Simulation summary

1. a-SiO₂ (4.1 OH/nm²), band of the bend of OH bonded to Si (mixed with the Si-O stretch of OH bonded to Si; the lower in wavenumber of 2 such; one mode per cell) at the reacting site before the step O-H* + O-SiH3* → (O)2SiH2* + H2 (earlier: SiH3(NiPr2) binds at O-H and loses NiPr2 as HNiPr2), 1.5 nm² cell: PBEsol (remark: not checked against measurements; one small patch, and a learned potential made the glass; rough, from few k-points) in-plane IR intensity per cell (x + y) 61 km/mol